First-principles data

formula & symmetry & theory & result \\
\hline
cubic Rb₂LiNF₆ & Fm3̄m & LDA & Hill-averaged shear modulus G_H 28.20 GPa; Hill Young's modulus E_H 73.55 GPa; C11 81.11 GPa; C12 53.39 GPa; C44 45.20 GPa \\
Nb2MoAu2 & I4/mmm & PET-MAD-S 1.6 (machine-learned potential) & Hill-averaged shear modulus G_H 46.04 GPa; Hill Young's modulus E_H 126.5 GPa; C11 222.6 GPa; C12 146.1 GPa; C13 137.4 GPa; C33 212.2 GPa \\
monoclinic Co₄PdNi & Cm & EAM (force field) & Hill-averaged shear modulus G_H 56.46 GPa; Hill Young's modulus E_H 152.6 GPa; ν_VRH 0.351; aggregate compressional wave velocity V_P 5.129 km s⁻¹; transverse acoustic velocity v_T in polycrystalline form 2.456 km s⁻¹; elastic Debye temperature θ_D 360.6 K \\
CuNiPt2 & P-1 & PET-OMat-S (machine-learned potential) & Hill-averaged shear modulus G_H 64.21 GPa; Hill Young's modulus E_H 173.9 GPa; ν_VRH 0.354; aggregate compressional wave velocity V_P 4.261 km s⁻¹; transverse acoustic velocity v_T in polycrystalline form 2.025 km s⁻¹; elastic Debye temperature θ_D 284.2 K \\
RuCoCuAl & P4mm & MACE-MPA-0 (machine-learned potential) & Hill-averaged shear modulus G_H 75.55 GPa; Hill Young's modulus E_H 199.2 GPa; C11 229.5 GPa; C12 155.6 GPa; C13 160.9 GPa; C33 230.1 GPa \\
trigonal Ru₄CuNi & P3m1 & PET-OMat-S (machine-learned potential) & Hill-averaged shear modulus G_H 116.7 GPa; Hill Young's modulus E_H 301.0 GPa; C11 434.0 GPa; C12 157.2 GPa; C13 142.1 GPa; C33 399.4 GPa \\
orthorhombic RuAgCo & Pmm2 & PET-OMat-S (machine-learned potential) & Hill-averaged shear modulus G_H 70.83 GPa; Hill Young's modulus E_H 184.2 GPa; ν_VRH 0.301; aggregate compressional wave velocity V_P 4.890 km s⁻¹; transverse acoustic velocity v_T in polycrystalline form 2.611 km s⁻¹; elastic Debye temperature θ_D 358.0 K \\
cubic MoMnAs & P4̄3m & PET-OMat-S (machine-learned potential) & Hill-averaged shear modulus G_H 59.06 GPa; Hill Young's modulus E_H 159.2 GPa; highest Gamma-point phonon wavenumber of the calculated cell 316.2 1/cm; total energy with respect to the F4̄3m-ordered phase 222.3 meV atom⁻¹; ν_VRH 0.347; aggregate compressional wave velocity V_P 5.632 km s⁻¹ \\
tetragonal ScCu₂GeP & I4mm & PET-OMat-S (machine-learned potential) & Hill-averaged shear modulus G_H 27.04 GPa; Hill Young's modulus E_H 74.91 GPa; C11 170.8 GPa; C12 61.80 GPa; C13 86.72 GPa; C33 169.0 GPa \\
tetragonal PdNi₁₂Ag₃ & P4/mmm & EAM (force field) & Hill-averaged shear modulus G_H 42.17 GPa; Hill Young's modulus E_H 113.8 GPa; C11 156.8 GPa; C12 111.4 GPa; C13 109.7 GPa; C33 154.5 GPa \\
TaPd7 & I4/mmm & GFN1-xTB (tight binding) & Hill-averaged shear modulus G_H 53.92 GPa; Hill Young's modulus E_H 145.9 GPa; C11 225.6 GPa; C12 132.3 GPa; C13 139.7 GPa; C33 217.1 GPa \\
tetragonal Ni₂FeCo & I4̄m2 & MEAM (force field) & Hill-averaged shear modulus G_H 83.88 GPa; Hill Young's modulus E_H 219.8 GPa; ν_VRH 0.310; aggregate compressional wave velocity V_P 5.974 km s⁻¹; transverse acoustic velocity v_T in polycrystalline form 3.135 km s⁻¹; elastic Debye temperature θ_D 465.3 K \\
rhombohedral ScInGaAlO₆ & R3 & SevenNet-0+D3(BJ) (machine-learned potential) & Hill-averaged shear modulus G_H 74.74 GPa; Hill Young's modulus E_H 192.7 GPa; C11 317.0 GPa; C12 160.3 GPa; C13 72.83 GPa; C33 197.6 GPa \\
monoclinic Na₂HgSiSe₃Te & Cm & PET-MAD-S 1.6 (machine-learned potential) & Hill-averaged shear modulus G_H 10.69 GPa; Hill Young's modulus E_H 28.15 GPa; ν_VRH 0.317; aggregate compressional wave velocity V_P 2.898 km s⁻¹; transverse acoustic velocity v_T in polycrystalline form 1.502 km s⁻¹; elastic Debye temperature θ_D 164.8 K \\
rhombohedral NiMn₂TiO₆ & R3 & PET-OMat-S (machine-learned potential) & Hill-averaged shear modulus G_H 76.24 GPa; Hill Young's modulus E_H 197.9 GPa; C11 287.6 GPa; C12 125.8 GPa; C13 102.8 GPa; C33 239.6 GPa \\
SrPbGe2O6 & Fm-3m & r²SCAN & Hill-averaged shear modulus G_H 127.7 GPa; Hill Young's modulus E_H 313.8 GPa; C11 315.6 GPa; C12 131.7 GPa; C44 159.0 GPa \\